Calculated properties

## amorphous In-Ga-Zn oxide (In:Ga:Zn = 1:4:1), O atom (bonded to 1 In, 1 Ga and 1 Zn; 2.71 Å from the defect) at interstitial H (charge -1; as H on metal; nearest metals Zn at 1.8 Å, In at 1.9 Å, Ga at 2.9 Å, Zn at 2.9 Å and In at 3.1 Å)
DFT (r2SCAN) results
remark: not checked against measurements; a learned potential made the glass; usually not the lowest form at this charge; without the cell's charged background, about 0.2 eV higher per unit of positive charge; with the core hole its sign may differ
ΔE_B(O 1s, initial state) with respect to the pristine-film O average: -0.30 eV
initial-state oxygen 1s core-electron binding energy minus that of the same atom without the defect: -0.03 eV